CCo2Ga2La2 (space group C2/m, No. 12), (1 0 0)-oriented surface, terminated by Ga (out of CoGa), with Co (out of CoGa) and La beneath
functional: r2SCAN
work function: 4.19 eV

BeCu2GeS4 (space group I-42m, No. 121), neutral Cu vacancy, μ_Cu at the Cu-rich limit
functional: r2SCAN
defect formation enthalpy ΔH_f: 0.46 eV